crystal, symmetry, method, result
hexagonal barium rhodium oxide BaRhO₃, P6₃/mmc, DFT (r2SCAN), magnetization M 0.10 Bohr magnetons per atom
MoZn, P21/m, DFT (r2SCAN), nearest-neighbour spacing d(Zn–Zn) 2.51 angstrom; nearest-neighbour spacing d(Mo–Mo) 2.60 angstrom
triclinic potassium lithium copper fluoride KLi₂CuF₈, P1̄, DFT (r2SCAN), m_e* (DOS) 20 m₀; effective density of states in the conduction band at room temperature 2.2e+21 cm^-3; energy distance to the next-lowest conduction band with the same spin orientation 0.56 eV; m_h* (DOS) 23 m₀; valence-band effective DOS at room temperature 2.8e+21 cm^-3; separation of the two highest valence bands in the VBM spin channel 0.09 eV
tetragonal VFe₃Ni₄ intermetallic, I4/mmm, DFT (r2SCAN), mean V Bader volume 9.4 Å³; mean Fe Bader volume 11.0 Å³; mean Ni Bader volume 12.0 Å³
Fe2WGa, Fm-3m, DFT (r2SCAN), unscreened Drude plasma energy 4.01 eV; energy of the lowest-lying plasmon 21.34 eV; solar-weighted absorptance of an optically thick sample 44 %; luminous transmittance of a 10 nm thick film 20 %; ⟨ε_2^inter⟩ (800–2500 nm) 29
orthorhombic barium yttrium copper sulfide BaYCuS₃, Cmcm, hybrid DFT (HSE06), theoretical smallest direct gap 2.37 eV; theoretical band gap with SOC 2.11 eV
trigonal In₂Ag₃SbSe₆, P3̄m1, DFT (r2SCAN), interband ε_2 at 3 eV 25; interband ε_2 at 5 eV 8.0
hexagonal iron boride FeB₂, P6₃/mmc, DFT (r2SCAN), magnetization M 0.00 Bohr magnetons per atom
Sc3CuAl3Si2, P-62m, DFT (r2SCAN), electric field gradient (EFG) V_zz at scandium nuclei 0.94 ×10²¹ V/m²; electric field gradient asymmetry η at the scandium nucleus 0.02; magnitude of the Sc quadrupole coupling constant 5.00 MHz; Sc NQR frequency ν_NQR (highest line) 1.07 MHz; electric field gradient (EFG) V_zz at copper nuclei -1.58 ×10²¹ V/m²; electric field gradient asymmetry η at the copper nucleus 0.00
tetragonal barium silver phosphide BaAg₆P₂, P4/mmm, DFT (r2SCAN), real part of the relative permittivity at 633 nm -0.46; Im(ε) at 633 nm 9.4
tetragonal nickel gallium telluride Ni₅GaTe₂, I4/mmm, r2SCAN+rVV10, mean Bader charge on nickel atoms -0.08 e; mean Bader charge on gallium atoms 0.44 e; mean Bader charge on tellurium atoms -0.03 e
Cd3AsI3, Pm, r2SCAN+rVV10 shifted to the HSE06 gap, long-wavelength refractive index 2.34; ε_∞ 5.46; index of refraction at 589 nm 2.62; Δn (long-wavelength limit) 0.026; birefringence (λ = 589 nm) 0.121; direct absorption onset at α = 1 μm⁻¹ 1.97 eV